Compound	Space group	System	Method	Computed minimum direct band gap [eV]
Ba2CaSeO6	Fm-3m	(110) slab, 8.7 Å film	HSE06	3.213
NaO2Cl	C2/c	(110) slab, 12.9 Å film	HSE06	4.378